{"compound": "Ti2SO3", "space_group": "Amm2", "method": "SevenNet-l3i5 (machine-learned potential)", "remark": "doubtful: the cell and its end members may not have kept one structure", "alloy formation enthalpy from the P42/mnm parent compounds TiO2 and TiS2 [meV atom⁻¹]": 94.03}